[DFT (PBEsol)] InTa₅Ti₂ in P4/mmm: formation enthalpy = -0.1 eV atom⁻¹
[DFT (r2SCAN)] RuNiNa₂As₂ in P4̄m2: formation enthalpy = -0.4 eV atom⁻¹
[r2SCAN+D4] AlLi₄H₃O₂ in R3̄m: formation enthalpy = -1.5 eV atom⁻¹
[r2SCAN+rVV10] K2AgP in Cmcm: formation enthalpy = -0.4 eV atom⁻¹
[r2SCAN+rVV10] Tl₄I₆O₆ in P1̄: formation enthalpy = -0.5 eV atom⁻¹
[DFT (PBE)] BeScSi in P6̄m2: formation enthalpy = -0.6 eV atom⁻¹
[r2SCAN+rVV10] MoIn₂S₂ in P6̄m2: formation enthalpy = -0.6 eV atom⁻¹
[r2SCAN+rVV10] ZnP₂S₃ in P1̄: formation enthalpy = -0.4 eV atom⁻¹
[r2SCAN+rVV10] Ir₃Lu₃H in Pmmm: formation enthalpy = -0.9 eV atom⁻¹
[DFT (r2SCAN)] As₂P₂S in Cmcm: formation enthalpy = 0.0 eV atom⁻¹
[DFT (PBEsol)] Na₅PS₄Br₂ in Amm2: formation enthalpy = -1.1 eV atom⁻¹
[DFT (r2SCAN)] RbTlC4O4 in Cm: formation enthalpy = -0.9 eV atom⁻¹
[DFT (r2SCAN)] AlGaIn₂P₄ in I4̄: formation enthalpy = -0.5 eV atom⁻¹
[rev-vdW-DF2] SrSbSeF in C2/m: formation enthalpy = -2.1 eV atom⁻¹
[hybrid DFT (HSE06)] silver diphosphide in P2₁/c: formation enthalpy = -0.1 eV atom⁻¹ [experiment: formation enthalpy = -10.7 kcal/mol (298 K)]
[DFT (PBEsol)] La₃B₂N₃ in P2/m: formation enthalpy = -1.2 eV atom⁻¹
[r2SCAN+rVV10] zinc diarsenide in I4₁22: formation enthalpy = -0.1 eV atom⁻¹ [experiment: ZnAs2 (P21/c): formation enthalpy = -0.11 eV/atom (298 K)]
[DFT (r2SCAN)] AuLi₅N₂ in P6/mmm: formation enthalpy = -0.4 eV atom⁻¹
[r2SCAN+rVV10] RuAsTe in P2₁/c: formation enthalpy = -0.5 eV atom⁻¹
[rev-vdW-DF2] PbTlSeF in R3m: formation enthalpy = -1.1 eV atom⁻¹
[DFT (r2SCAN)] Bi₂TcZr₃Hf₃ in P6̄2m: formation enthalpy = -0.4 eV atom⁻¹
[DFT (r2SCAN)] Pb₂AgCaO₆ in Cmmm: formation enthalpy = -1.3 eV atom⁻¹
[DFT (r2SCAN)] scheelite-type potassium periodate: formation enthalpy = -0.8 eV atom⁻¹ [experiment: formation enthalpy = -467.2 kJ/mol (298 K)]
[DFT (r2SCAN)] Sc₂CaLiC₄ in Immm: formation enthalpy = -0.3 eV atom⁻¹